{"formula": "NH2/NH-terminated β-Si3N4(0001) (6.0 NH2 nm⁻², 6.0 NH nm⁻²)", "case": "band of the less bonded N-H stretch of hydrogen-bonded NH2 bonded to Hf and Si (one mode per cell) at the reacting site after the step N-H* + HfCl4 → N-HfCl3* + HCl, cell area 1.5 nm²", "xc": "PBEsol", "remark": "not checked against measurements; the product may have lower forms", "infrared intensity (per cell, field normal to the surface) [km/mol]": 0.0}